DFT results

* B4 zinc(II) oxide, N-vacancy pair (N_O–V_Zn), charge 0, spin 1/2, about C1 symmetry, nucleus: Zn with 3 O at 1.96 to 2.02 Å and 1 N at 1.99 Å, 1.99 Å from the atom with the most spin: DD-PBE0 on HSE06 geometries (remark: this charge is never the stable one; the isotropic part lacks core polarization) isotropic hyperfine coupling constant of ⁶⁷Zn -11.0 MHz, Zn-67 anisotropic HFCC A_dip (A∥ = A_iso + 2A_dip) 2.00 MHz